Computed values

r2SCAN predicts that a Zn atom (bonded to 3 O and 1 H; to 4 O without the defect; 1.69 Å from the defect) at an O vacancy holding one H (charge -1; as H on metal; the missing O was bonded to 2 In and 2 Zn; nearest metals In at 2.0 Å, Zn at 2.0 Å, In at 2.1 Å, Zn at 2.3 Å and Ga at 3.4 Å) in amorphous multicomponent oxide with In, Ga and Zn cations in a mole ratio of 2:1:2 (remark: such values missed their lab check; a learned potential made the glass; it may ionize in a larger cell; metals trap two of the electrons, and in HSE06 such forms are almost never as stable as charge +1) has a C_Q(⁶⁷Zn) of 31.7 MHz and an electric field gradient asymmetry parameter of 0.25.